Simulation summary

compound; system; functional; remark; indium-115 quadrupolar coupling C_Q [MHz]
amorphous InGaZnO4; "In atom (bonded to 5 O; 3.95 Å from the defect) at an O vacancy holding one H (charge -1; as H on metal; the missing O was bonded to 1 In, 1 Ga and 1 Zn; nearest metals Zn at 2.0 Å, In at 2.1 Å, Ga at 2.2 Å, Ga at 2.6 Å and Ga at 2.9 Å)"; LAK on r2SCAN geometries; "such values missed their lab check, which had only other elements; a learned potential made the glass; it may ionize in a larger cell; metals trap two of the electrons, and in HSE06 such forms are almost never as stable as charge +1"; -171